## FeSi-type OsSi (P213), at 300 K
r2SCAN results
frequency at 50% cumulative lattice thermal conductivity for 100 nm grains: 87 1/cm
frequency at 90% cumulative lattice thermal conductivity for 100 nm grains: 175 1/cm

## orthorhombic KAlBr4 (No. 52), at 300 kelvin
r²SCAN+rVV10 results
frequency at 50% cumulative lattice thermal conductivity for 100 nm grains: 24 1/cm
frequency at 90% cumulative lattice thermal conductivity for 100 nm grains: 377 1/cm

## tetragonal ScZrMoO6 (No. 102), at 600 kelvin
r²SCAN+U results
frequency at 50% cumulative lattice thermal conductivity for 100 nm grains: 101 1/cm
frequency at 90% cumulative lattice thermal conductivity for 100 nm grains: 259 1/cm

## LuCuS2 (P3m1), at 300 K
r2SCAN results
frequency at 50% cumulative lattice thermal conductivity for 100 nm grains: 52 1/cm
frequency at 90% cumulative lattice thermal conductivity for 100 nm grains: 99 1/cm

## rhombohedral Sr3CaMnO6 (No. 167), at 600 kelvin
r²SCAN+U results
frequency at 50% cumulative lattice thermal conductivity for 100 nm grains: 91 1/cm
frequency at 90% cumulative lattice thermal conductivity for 100 nm grains: 300 1/cm

## SrIr2P2 (P3221), at 300 K
r2SCAN results
frequency at 50% cumulative lattice thermal conductivity for 100 nm grains: 62 1/cm
frequency at 90% cumulative lattice thermal conductivity for 100 nm grains: 114 1/cm

## tetragonal AgMg2GaS4 (No. 121), at 600 kelvin
r2SCAN results
frequency at 50% cumulative lattice thermal conductivity for 100 nm grains: 77 1/cm
frequency at 90% cumulative lattice thermal conductivity for 100 nm grains: 196 1/cm

## tetragonal Sr3Ag2Fe2O5Se2 (No. 139), at 300 kelvin
r2SCAN results
frequency at 50% cumulative lattice thermal conductivity for 100 nm grains: 177 1/cm
frequency at 90% cumulative lattice thermal conductivity for 100 nm grains: 383 1/cm